First-principles data

compound, case, functional, remark, shortest bond length Ti-N [Å], longest bond length Ti-N [Å], bond length Ti-N (to the adsorbate) [Å]
bare TiN(100), "surface Ti atom (bonded to 5 N, and to N of the adsorbate; 0.3 Å above the adsorbate-free surface's top heavy atom) beside the adsorbed product of the step SiH3* → SiH2* + H* (earlier: SiH3(NiPr2) dissociates at its bond to NiPr2), coverage 0.86 per nm²", r²SCAN+rVV10, the product may have lower forms, 2.09, 2.40, 1.94